vdW-DF-cx predicts that ZrSi3O8 (space group P2/m, no. 10) has a direction-averaged hole mass mh (harmonic mean) of 1.777 m₀.

DFT (PBEsol) gives a two-dimensional crystal of ordered W0.5Mo0.5O3 a direction-averaged hole mass mh (harmonic mean) of 1.183 m₀.